First-principles data

At the r2SCAN+rVV10 level, a free-standing HfO<sub>2</sub> slab (parent phase: polar orthorhombic Pca21, orientation: (011), cation layers: 8) (polar along c, each face carrying 1 × 2 F in place of 1 O per 37 Å²) (remark: not checked against measurements; it may have no barrier to the lower form; only metastable) shows a mean bond length of F bound to 1 cation (at the polarization's negative face) of 1.90 Å, a mean Bader charge of F bound to 1 cation (at the polarization's negative face) of -0.69 e, an average bond length d<sub>avg</sub> of F coordinated to 2 metal atoms at the surface with negative polarization charge of 2.16 Å, a mean QTAIM charge of F coordinated by 2 cations at the negative-polarization surface of -0.77 e, an average bond length d<sub>avg</sub> of O coordinated to 3 metal atoms at the surface with negative polarization charge of 2.10 Å and a mean QTAIM charge of O coordinated by 3 cations at the negative-polarization surface of -1.30 e.